First-principles data

AuCuLaGe2 (I-4m2, tetragonal) / optB88-vdW / density of states N(E) averaged over approximately EF ± 0.2 eV 0.276 states/eV per atom
InTa3 (P63/mmc, hexagonal) / rSCAN / density of states N(E) averaged over approximately EF ± 0.2 eV 1.197 states/eV per atom